DFT results

According to SevenNet-0 (machine-learned potential), Ag3CuSn2Y4 [Cm, monoclinic] (remark: doubtful: the cell and its end members may not have kept one structure) has an enthalpy of mixing ΔH_mix from the Cmmm end members Y2Cu2Sn and Y2Ag2Sn of 10.89 meV atom⁻¹.